Computed values

With r²SCAN, we obtain for an O atom (bonded to 1 In, 1 Ga and 1 Zn; 3.29 Å from the defect) at interstitial H (charge -1; as a hydroxyl; nearest metals Zn at 2.6 Å, In at 2.7 Å, Ga at 2.7 Å, Zn at 2.8 Å and Ga at 2.9 Å) in amorphous InGaZnO4 of low density (4.75 g/cm³) (remark: such values missed their lab check; a learned potential made the glass; metals trap two of the electrons, and in HSE06 such forms are almost never as stable as charge +1; includes a lasting rearrangement of the glass) a quadrupole coupling C_Q of ¹⁷O of 5.08 MHz and a field-gradient asymmetry η of 0.58.
Calculations on an O atom (bonded to 2 In and 1 Ga at 1.88 to 2.06 Å) in amorphous InGaZnO_x (In/Ga/Zn molar ratio 2/2/1) (defect-free, melt-quenched sample 5) with LAK on r2SCAN geometries (remark: such values missed their lab check; a learned potential made the glass) yield a quadrupole coupling C_Q of ¹⁷O of 5.33 MHz.
With HSE06 on r2SCAN geometries, we obtain for an O atom (bonded to 4 In; 3.05 Å from the defect) at an O vacancy holding one H (charge -1; as H on metal; the missing O was bonded to 2 In, 1 Ga and 1 Zn; nearest metals Zn at 1.9 Å, Ga at 2.0 Å, In at 2.1 Å, In at 2.4 Å and Ga at 3.4 Å) in amorphous InGaZnO_x (In/Ga/Zn molar ratio 3/1/2) (remark: such values missed their lab check; a learned potential made the glass; it may ionize in a larger cell; metals trap two of the electrons, and in HSE06 such forms are almost never as stable as charge +1; the sign means little, as η is near 1) a quadrupole coupling C_Q of ¹⁷O of 2.13 MHz.
Calculations on an O atom (bonded to 4 In; 3.41 Å from the defect) at an O vacancy holding one H (charge +1; as H on metal; the missing O was bonded to 2 In, 1 Ga and 1 Zn; nearest metals In at 2.0 Å, In at 2.2 Å, Zn at 2.5 Å, Ga at 2.8 Å and Zn at 3.6 Å) in amorphous In-Ga-Zn oxide (In:Ga:Zn = 5:1:3) with r²SCAN (remark: such values missed their lab check; a learned potential made the glass; the structure isn't a minimum in HSE06) yield a quadrupole coupling C_Q of ¹⁷O of -0.97 MHz and a field-gradient asymmetry η of 0.45.
With LAK on r2SCAN geometries, we obtain for an O atom (bonded to 2 In and 2 Ga at 1.86 to 2.24 Å) in amorphous InGaZnO_x (In/Ga/Zn molar ratio 2/1/1) (defect-free, melt-quenched sample 1) (remark: such values missed their lab check; a learned potential made the glass) a quadrupole coupling C_Q of ¹⁷O of 2.63 MHz.
With HSE06 on r2SCAN geometries, we obtain for an O atom (bonded to 2 Ga and 2 Zn; 2.81 Å from the defect) at interstitial H (charge -1; as H on metal; nearest metals Ga at 1.6 Å, Zn at 1.9 Å, Zn at 2.6 Å, Ga at 2.7 Å and Ga at 3.1 Å) in amorphous InGaZnO_x (In/Ga/Zn molar ratio 1/3/6) (remark: such values missed their lab check; a learned potential made the glass; usually not the lowest form at this charge) a quadrupole coupling C_Q of ¹⁷O of 1.45 MHz.
Calculations on an O atom (bonded to 2 In and 1 Ga; 2.76 Å from the defect) at an O vacancy holding two H (charge 0; as two H on metals; the missing O was bonded to 3 In; nearest metals In at 2.1 Å, In at 2.1 Å, In at 2.1 Å, Ga at 3.2 Å and Zn at 3.7 Å) in amorphous In-Ga-Zn oxide (In:Ga:Zn = 1:2:1) with r²SCAN (remark: such values missed their lab check; a learned potential made the glass) yield a quadrupole coupling C_Q of ¹⁷O of 4.79 MHz and a field-gradient asymmetry η of 0.32.
With r²SCAN, we obtain for an O atom (bonded to 2 In and 1 Ga; 3.54 Å from the defect) at interstitial H (charge +1; as a hydroxyl; nearest metals In at 2.6 Å, In at 2.7 Å, In at 2.8 Å, In at 2.9 Å and In at 3.0 Å) in non-crystalline In-Ga oxide of metal composition In:Ga = 3:1 (remark: such values missed their lab check; a learned potential made the glass; includes a lasting rearrangement of the glass) a quadrupole coupling C_Q of ¹⁷O of 5.26 MHz and a field-gradient asymmetry η of 0.38.